Task: estimate the RPBE result for Ti_4 cluster on the clean TaC(100) surface (lowest form found, unreacted with the surface) (remark: the same calculation in r2SCAN+rVV10 missed its lab check; its magnetic state differs between methods).
Answer: binding energy per atom against isolated adatoms (positive if bound) 0.92 eV, energy to detach one atom as an isolated adatom 1.79 eV, energy per atom relative to the bulk metal 0.54 eV, binding energy per atom against free atoms (positive if bound) 4.27 eV and energy to split into adsorbed clusters of 2 and 2 atoms 1.68 eV

Task: estimate the RPBE result for Co_2 cluster on the clean TiC(100) surface (lowest form found, unreacted with the surface) (remark: the same calculation in r2SCAN+rVV10 missed its lab check).
Answer: binding energy per atom against isolated adatoms (positive if bound) 0.36 eV, energy to detach one atom as an isolated adatom 0.71 eV, energy per atom relative to the bulk metal 1.43 eV and binding energy per atom against free atoms (positive if bound) 2.93 eV

Q: What does r²SCAN+rVV10 give for a 5-atom Mo nanocluster on a single-layer 1T-HfS2 nanosheet (lowest form found, unreacted with the surface) (remark: this method missed its lab check; rests on an intact structure that is metastable against reacting with the surface)?
A: The binding energy per atom against isolated adatoms (positive if bound) is 0.40 eV, the energy to detach one atom as an isolated adatom is 0.32 eV, the energy per atom relative to the bulk metal is 2.51 eV, the binding energy per atom against free atoms (positive if bound) is 3.48 eV and the energy to split into adsorbed clusters of 3 and 2 atoms is 2.35 eV.

Task: estimate the PBEsol result for the Cu_3 cluster supported on bare rutile TiO2(110) (lowest form found, unreacted with the surface) (remark: the same calculation in r2SCAN+rVV10 missed its lab check; depends on the slab's thickness).
Answer: binding energy per atom against isolated adatoms (positive if bound) 0.43 eV, energy to detach one atom as an isolated adatom 0.68 eV, energy per atom relative to the bulk metal 1.50 eV and binding energy per atom against free atoms (positive if bound) 2.57 eV

Task: estimate the r²SCAN+rVV10 result for Co_2 cluster on the clean RuO2(110) surface (lowest form found, unreacted with the surface) (remark: this method missed its lab check; rests on an intact structure that is metastable against reacting with the surface; the slab's magnetism may be an artefact).
Answer: binding energy per atom against isolated adatoms (positive if bound) 0.11 eV, energy to detach one atom as an isolated adatom 0.22 eV and binding energy per atom against free atoms (positive if bound) 3.77 eV

Task: estimate the PBEsol result for a 6-atom Ru cluster on bare GaN(10-10) (lowest form found, unreacted with the surface) (remark: the same calculation in r2SCAN+rVV10 missed its lab check; a larger cell may hold a lower, longer shape; the flat form isn't level).
Answer: binding energy per atom against isolated adatoms (positive if bound) 1.99 eV, energy to detach one atom as an isolated adatom 2.72 eV, energy per atom relative to the bulk metal 2.12 eV, binding energy per atom against free atoms (positive if bound) 5.65 eV, energy to split into adsorbed clusters of 4 and 2 atoms 2.97 eV and energy to split into adsorbed clusters of 3 and 3 atoms 4.92 eV

Task: estimate the PBEsol result for a 2-atom Ir cluster on TiN(111), with a full layer of F in the places of the next N (lowest form found, including any reaction with the surface) (remark: the same calculation in r2SCAN+rVV10 missed its lab check; it reacts with the surface, and a lower structure may well be missing; an idealized termination).
Answer: binding energy per atom against isolated adatoms (positive if bound) 0.21 eV, energy per atom relative to the bulk metal 2.75 eV and binding energy per atom against free atoms (positive if bound) 5.62 eV

Q: What does rev-vdW-DF2 give for a 2-atom Ni cluster on monolayer WS2 (lowest form found, unreacted with the surface) (remark: the same calculation in r2SCAN+rVV10 missed its lab check)?
A: The binding energy per atom against isolated adatoms (positive if bound) is 0.04 eV, the energy to detach one atom as an isolated adatom is 0.09 eV and the energy per atom relative to the bulk metal is 1.66 eV.